* an O vacancy near the interface of amorphous Al2O3 on amorphous SiO2, 2.6 Å into the amorphous Al2O3 from interface 1, at a site bonded to 3 Al: HSE06 hybrid DFT (remark: one site in one model; this method missed its lab check) isotropic Al-27 hyperfine coupling of the atom with the most spin (charge state -1) 1065.1 MHz
* a-Al2O3/a-In3GaZn2O8 interface with a nearby oxygen vacancy, 2.1 Å from interface 2 in a-Al2O3, coordinated by 2 Al: HSE06 hybrid DFT (remark: one site in one model; this method missed its lab check) isotropic Al-27 hyperfine coupling of the atom with the most spin (charge state +1) 472.3 MHz
* an O vacancy near the interface of amorphous Al2O3 on amorphous InGa3Zn2O8, 0.7 Å into the amorphous Al2O3 from interface 1, at a site bonded to 3 Al: HSE06 hybrid DFT (remark: one site in one model; this method missed its lab check) isotropic Al-27 hyperfine coupling of the atom with the most spin (charge state +1) 429.1 MHz
* an O vacancy near the interface of amorphous Al2O3 on amorphous InGaZnO4, 4.3 Å into the amorphous Al2O3 from interface 1, at a site bonded to 4 Al: HSE06 hybrid DFT (remark: one site in one model; this method missed its lab check) isotropic Al-27 hyperfine coupling of the atom with the most spin (charge state +1) 226.9 MHz